{"compound": "Cd₄Hg₂S₃Se₂Te", "space_group": "Cm", "system": "biaxially strained by -2.4% in the (001) plane", "method": "DFT-HSE06", "computed direct band gap [eV]": 0.625}
{"compound": "CsInO₄RbY", "space_group": "P2/m", "method": "LDA (VWN)", "computed direct band gap [eV]": 2.553}
{"compound": "Pt₂Si₂TiZr", "space_group": "P4̄m2", "system": "(001) biaxial strain, ε_∥ = -4.5%, ε_⊥ = 0", "method": "DFT-r2SCAN", "computed direct band gap [eV]": 1.276}
{"compound": "Bi₂O₇Sr₂", "space_group": "Imma", "system": "uniaxial strain ∥ [001]: -2.4%", "method": "M06-SX", "computed direct band gap [eV]": 2.446}